{"compound": "Be2Sn2As3P", "space_group": "C2", "system": "element: Sn", "method": "r2SCAN, calibrated", "¹¹⁹Sn Mössbauer isomer shift [mm/s]": 1.76}